Calculated properties

Formula; Space group; Theory; Resistivity at 300 K [μΩ cm]; experiment
Ga₃SiY₂; #25; r2SCAN meta-GGA; 34.0; -
La3RhIn3Sn2; P-62m; PBEsol+SOC; 46.0; -
C40 Si₂Ta; #180; PBEsol+SOC; 33.0; resistivity 38 μΩ cm (CrSi2 type)
Fe8Al; I4/mmm; DFT (PBEsol); 19.0; -
Mg₄PtRhSi₂; #187; r2SCAN meta-GGA; 8.0; -
TiNb3V8; P3m1; r2SCAN meta-GGA; 120.0; -
Au₂Sr; #74; r2SCAN meta-GGA; 16.0; -
Ir₂Si₂Tb; #139; r2SCAN meta-GGA; 19.0; -
D03 Ta₃W; -; PBEsol+SOC; 9.6; -
In₆LaY₅; #71; r2SCAN meta-GGA; 38.0; -
omega-Zr; #191; r2SCAN meta-GGA; 41.0; Zr (P63/mmc): resistivity 42.4 μΩ cm (295 K)
AuGa₂LaPt; #129; PBEsol+SOC; 52.0; -
Co₄Ga₃Mn; #47; DFT (PBEsol); 19.0; -
Ga₂LiPt; #225; PBEsol+SOC; 12.0; -
S-Al₂CuMg; -; r2SCAN meta-GGA; 6.3; -
STi₂; #58; DFT (PBEsol); 84.0; resistivity 300 μΩ cm (293 K)